Computed values

With DFT (r2SCAN), we obtain for Pd incorporated on the Zr sublattice in Pb2ZrTiO6 (PZT 50/50) (R3m, #160) (remark: a lower state may be missing; the spin is unsure) a number of singly occupied orbitals in the +5 charge state of 1.
With r2SCAN with HSE06 band edges, we obtain for W on Al's site in luzonite Ga3AlAs4 (P-43m) (an ordered alloy) (remark: such peaks were too low in GaN) a free-to-bound emission peak (radiative hole capture, initial q = 0) of 0.96 eV.
Calculations on the reaction Sc(NH2)3* → Sc vacancy + Sc(NH2)3(g) at a top Sc atom (originally bonded to 5 F) on ScF3(100), fivefold site (1.62 nm² cell) with ωB97M-V//r2SCAN+rVV10 (remark: not checked against measurements; a state may be metastable; includes a rearrangement of the surface; the vacancy's form may be peculiar to r2SCAN+rVV10) yield an etch product desorption energy of 5.86 eV.
Calculations on a Zn atom (neighbours O at 2.06, 2.08, 2.10 and 2.12 Å; H at 1.72 Å; nearest metal Zn at 2.93 Å; 1.72 Å from the defect) at an O vacancy with one H 2.9 Å away (charge -1; as H on metal; the missing O was bonded to 4 Zn; the metals nearest to the vacant site are Zn at 1.5 Å, Zn at 1.6 Å, Zn at 1.8 Å, Zn at 2.3 Å and Zn at 3.2 Å) in non-crystalline In-Zn oxide of metal composition In:Zn = 1:2 with DFT (r2SCAN) (remark: not checked against measurements; a learned potential made the glass; it may ionize in a larger cell; metals trap two of the electrons, and in HSE06 such forms are almost never as stable as charge +1; without the cell's charged background, about 0.2 eV higher per unit of positive charge; with the core hole its sign may differ) yield an initial-state chemical shift of the Zn 1s binding energy from its mean in the defect-free film of -0.11 eV and a ΔEB(Zn 1s, initial state) with respect to the same site in the defect-free cell of -0.07 eV.